r2SCAN gives the (100) surface of SiSn (C2) (3.8 Å film, hydrogen-capped) an electron affinity (EA) of 2.64 eV.
PBEsol predicts that the (001) surface of KAuCl4 (P21/c) (6.0 Å film) has an electron affinity (EA) of 5.03 eV.